First-principles data

Neutral interstitial H in SrNiH6 in No. 166 (32-atom simulation cell) was studied in TPSS, where its calculated widest gap near the Fermi level equals 1.752 eV and its calculated gap between filled and empty levels equals 0.000 eV.
Substitutional Y on the Zr site in Be17Zr2 in No. 166 (1-in-4 replacement) was studied in r2SCAN+rVV10, where its substitution energy equals 1.02 eV.
Within EV93, the (0001) surface of Ag2CuAl2 in No. 166 (film thickness 10.7 Å) is found to have a calculated band gap of 0.00 eV.
A sheet of ε-InSe in P-6m2 (1 layer) was studied in r2SCAN+D3(BJ), where its mean distance to the nearest neighbour equals 2.645 Å, its height between the outermost atoms equals 5.334 Å and its lattice constant a equals 4.016 Å.